Q: What does r2SCAN meta-GGA give for a Ga atom (bonded to 5 O; 2.46 Å from the defect) at interstitial H (charge +1; as a hydroxyl; nearest metals Ga at 2.4 Å, Ga at 2.5 Å, Ga at 2.5 Å, Ga at 2.6 Å and Zn at 2.8 Å) in underdense amorphous InGaZnO4 of density 5.24 g/cm³ (remark: not checked against measurements; a learned potential made the glass; without the cell's charged background, about 0.2 eV higher per unit of positive charge; with the core hole its sign may differ)?
A: The initial-state ΔBE(Ga 1s) vs. the Ga mean in the defect-free film is -0.17 eV and the initial-state gallium 1s core-electron binding energy minus that of the same atom without the defect is 0.39 eV.